| crystal | space group | case | functional | remark | DOS within ~0.4 eV of E_F [states/eV per atom] |
|---|---|---|---|---|---|
| Y4SbBi3 | P2/c, No. 13 | Te_Bi defect (site 3 of 3), 8.33% Te doping | DFT-PBEsol | doubtful | 0.199 |